formula, symmetry, theory, high-frequency dielectric constant ε∞ (r2SCAN)
Bi2Pt2O7, Fd-3m, DFT-r2SCAN, 8.46